{"formula": "monoclinic SrAg₃In", "sg": "Cm, monoclinic", "xc": "DFT-r2SCAN", "worst-axis resistivity scaling figure of merit ρ0 × λ [×10⁻¹⁶ Ω m²]": 27.7}
{"formula": "monoclinic LiV₂Se₄", "sg": "C2/m, monoclinic", "xc": "DFT-r2SCAN", "worst-axis resistivity scaling figure of merit ρ0 × λ [×10⁻¹⁶ Ω m²]": 243, "spin polarization of the current [%]": 60}
{"formula": "orthorhombic YZrFe₆B₄", "sg": "Pmmm, orthorhombic", "xc": "DFT-r2SCAN", "worst-axis resistivity scaling figure of merit ρ0 × λ [×10⁻¹⁶ Ω m²]": 18.4, "spin polarization of the current [%]": 36}
{"formula": "orthorhombic Ti₂Si₃", "sg": "Fmmm, orthorhombic", "xc": "DFT-r2SCAN", "worst-axis resistivity scaling figure of merit ρ0 × λ [×10⁻¹⁶ Ω m²]": 43.6}